Crystal & Symmetry & System & Method & Fermi-level density of states [states/eV per atom] \\
\hline
CuBiH4 & Cmmm & at 8 GPa & rev-vdW-DF2 & 0.204 \\